Formula & Space group & System & Method & Remark & Result \\
\hline
Ti5Ru3 & P4/mmm & +2.4% biaxial strain in the (100) plane & HSE12s & - & density of electronic states g(E) within roughly 0.2 eV on either side of the Fermi level 0.589 states/eV per atom \\
FeMn$_{5}$Pt$_{6}$ & C2/m, No. 12 & - & BEEF-vdW & doubtful: it includes the strain energy of another functional's geometry & ΔH$_{f}$ -0.17 eV/atom \\